Simulation summary

When MnP-type RhSi(011), Si termination, with O in a subsurface interstitial site (axis convention b < a < c, 10.1 O atoms per nm² (8 per cell), most weakly bound atom in the most stable site within the top 2.15 Å below the surface, other atoms of the layer left on the surface) is calculated with rev-vdW-DF2 (remark: the layer reconstructs the surface, and other reconstructions may be lower; a whole plane shifted sideways, so it may depend on the slab's size; metastable, as a structure with a displaced host atom lies lower), the height h of O above the top atoms of the bare surface is -1.19 angstrom, the closest oxygen–silicon contact distance is 1.71 angstrom, the closest oxygen–rhodium contact distance is 2.14 angstrom, the nearest-neighbor O–O distance between this atom and the rest of the layer is 2.51 angstrom and the AIM atomic charge q_O is -1.48 e.